{"compound": "WTiV2O8", "space_group": "Cmmm, #65", "method": "PBE", "remark": "doubtful: it includes the strain energy of another functional's geometry", "E_form [eV/atom]": -2.38}